Simulation summary

| Crystal | System | Functional | E$_{def}$(surface) [eV] | Deformation energy of the adsorbate [eV] | Interaction energy of adsorbate and substrate frozen in their adsorbed geometries [eV] | Change in nonlocal dispersion energy on adsorption [eV] |
|---|---|---|---|---|---|---|
| Ta(NMe2)5 adsorbed on bare GaAs(110) | molecular adsorbate, areal density 0.74 nm⁻² | r²SCAN+rVV10 | 0.52 | 1.81 | -3.67 | -0.95 |